First-principles data

Ba3Sr7 (Amm2); r2SCAN; volume per atom: 59.4 Å³ per atom